Sc2InAl2N5 (R-3m) by r²SCAN0 -> calculated smallest valence-to-conduction band gap at the same k-point 3.889 eV
Ag2BaSrSb2 (P-4m2) by DD-r²SCANH -> calculated smallest valence-to-conduction band gap at the same k-point 1.281 eV
MgHgS2 (Pmc21) by evGW@r²SCAN -> calculated smallest valence-to-conduction band gap at the same k-point 2.724 eV
Pt2P3N (P21), -4.5% [010] uniaxial strain by PBE0 -> calculated smallest valence-to-conduction band gap at the same k-point 1.940 eV
MgCd5S6 (Cm), biaxial ε_∥ = -1.2%, (010) plane by HSE06 -> calculated smallest valence-to-conduction band gap at the same k-point 2.436 eV
Mg2VN3 (C2/c), lattice fixed to that of Mg2TaN3 by HISS+SOC -> calculated smallest valence-to-conduction band gap at the same k-point 2.214 eV
Cs2K2BeSb2 (R-3m), on the lattice of Cs2K2BeAs2 by HSE06 -> calculated smallest valence-to-conduction band gap at the same k-point 1.971 eV
zinc(II) sulfide (P3m1), biaxial ε_∥ = -1%, (11-20) plane by r²SCAN+rVV10 -> calculated smallest valence-to-conduction band gap at the same k-point 2.740 eV; vs experiment: unstrained ZnS (zincblende, F-43m): band gap 3.66 eV (300 K)
YScV2O8 (I-4), -1.5% biaxial strain in the (001) plane by HSE06 -> calculated smallest valence-to-conduction band gap at the same k-point 4.185 eV
RaMgPH (P3m1), biaxial ε_∥ = -1%, (0001) plane by HSE06 -> calculated smallest valence-to-conduction band gap at the same k-point 3.041 eV, E(ε) − E(0) 1.778 meV atom⁻¹, average in-plane stress (tensile positive) -1.202 GPa
InAl2As2Bi (Pm), lattice fixed to that of InAl2As2Sb by r²SCAN0 -> calculated smallest valence-to-conduction band gap at the same k-point 1.126 eV
Ca3BN3 (P4/mmm) by HSE06 -> calculated smallest valence-to-conduction band gap at the same k-point 1.401 eV
Lu2OSeF2 (R-3m), lattice fixed to that of La2OSeF2 by PBEsol -> calculated smallest valence-to-conduction band gap at the same k-point 1.669 eV
InAl2NP2 (Imm2), 2 GPa by r²SCAN+rVV10 -> calculated smallest valence-to-conduction band gap at the same k-point 1.379 eV
MgZnSe2 (R-3m) by SCAN+rVV10 -> calculated smallest valence-to-conduction band gap at the same k-point 1.123 eV
Sr3Sc2O6 (I4/mmm), biaxial ε_∥ = +1.2%, (001) plane by HSE06 -> calculated smallest valence-to-conduction band gap at the same k-point 4.089 eV
Cs2RbGaF6 (Fm-3m) by GW (G0W0@r²SCAN) -> calculated smallest valence-to-conduction band gap at the same k-point 10.10 eV
Zr2SiGeO8 (I-4m2) by QSGW -> calculated smallest valence-to-conduction band gap at the same k-point 8.498 eV
YSc3In2N6 (P2/m) by PBEsol -> calculated smallest valence-to-conduction band gap at the same k-point 0.776 eV
strontium monosulfide (P63/mmc) by vdW-DF3-opt1 -> calculated smallest valence-to-conduction band gap at the same k-point 2.708 eV; vs experiment: SrS (phase not stated): smallest direct gap 4.83 eV (2 K, at X)
Br2ICl (C2/m), biaxial ε_∥ = +3%, (001) plane by HSE06+D3 -> calculated smallest valence-to-conduction band gap at the same k-point 2.287 eV, E(ε) − E(0) 2.371 meV atom⁻¹, average in-plane stress (tensile positive) 0.357 GPa
LiBrF2 (R-3m) by PBEsol -> calculated smallest valence-to-conduction band gap at the same k-point 0.689 eV
Mg2ZnN2 (I4/mmm), -1% [100] uniaxial strain by PBEsol -> calculated smallest valence-to-conduction band gap at the same k-point 0.343 eV
baddeleyite-type titanium(IV) oxide, +1.5% [100]/[010] shear strain by DD-r²SCANH -> calculated smallest valence-to-conduction band gap at the same k-point 4.057 eV; vs experiment: unstrained TiO2 (anatase, I41/amd): smallest direct gap 3.5 eV
Mg3Zn2O5 (R-3m), biaxial ε_∥ = -1.6%, (0001) plane by r2SCAN -> calculated smallest valence-to-conduction band gap at the same k-point 3.753 eV
AcZn2PN4 (I-42m), +2.25% biaxial strain in the (100) plane by SCAN0 -> calculated smallest valence-to-conduction band gap at the same k-point 3.898 eV
HfPtS3Se (Cm) by DSH -> calculated smallest valence-to-conduction band gap at the same k-point 1.419 eV
YAuSSe (Cmm2) by DD-r²SCANH -> calculated smallest valence-to-conduction band gap at the same k-point 1.273 eV
InAl2P2Sb (P3m1), biaxial ε_∥ = +2.4%, (0001) plane by HSE06 -> calculated smallest valence-to-conduction band gap at the same k-point 0.335 eV
vacancy-ordered double perovskite rubidium chloroplatinate by HSE06 -> calculated smallest valence-to-conduction band gap at the same k-point 3.464 eV
MgHgSe2 (I-42d), under uniaxial strain of +2% in the [001] direction, other dimensions fixed by HSE06 -> calculated smallest valence-to-conduction band gap at the same k-point 1.591 eV, E(ε) − E(0) 2.191 meV atom⁻¹, applied uniaxial stress (σ > 0 for tension) 1.252 GPa
silicon(IV) sulfide (Pna21), biaxial ε_∥ = +0.75%, (001) plane by HSE06 -> calculated smallest valence-to-conduction band gap at the same k-point 4.342 eV, E(ε) − E(0) 0.509 meV atom⁻¹, average in-plane stress (tensile positive) 0.476 GPa